Computed values

Calculations on neodymium orthotantalate in Cmc2_1, orthorhombic with r2SCAN+rVV10 (remark: 4f moments left out) yield a total magnetic moment per atom of 0.00 μB per atom.